{"formula": "Li3In7", "sg": "P63mc", "xc": "r²SCAN", "width of the photon-energy interval showing hyperbolic behaviour [eV]": 0.00, "chroma C*": 1, "CIE L*": 94, "a*": 0.00, "b*": 1, "minimum plasma energy over polarizations [eV]": 4.49}